DFT results

| compound | space group | theory | absorption of a small sphere in water (400 to 700 nm) [μm²/μm³] | absorption of a small sphere in water (700 to 1350 nm) [μm²/μm³] |
|---|---|---|---|---|
| LaAgZnAl | F-43m, No. 216 | r2SCAN meta-GGA | 19 | 3.7 |